Computed values

When the etch step (*Ge)GeHCl2 + HCl(g) → *GeH + GeHCl3(g) (HCl breaking the last Ge-Ge back bond) on H/Ge(111) at a coverage of one H on every top-layer Ge atom (simulation box with 1.25 nm² in-plane area) is calculated with rev-vdW-DF2//r²SCAN+rVV10 (remark: r2SCAN+rVV10 missed its lab check on barriers; a lower path may exist), the activation energy from the adsorbed state is 1.81 eV, the transition-state energy relative to the separated reactants is 1.57 eV and the transition-state energy relative to the adsorbed products is 1.65 eV.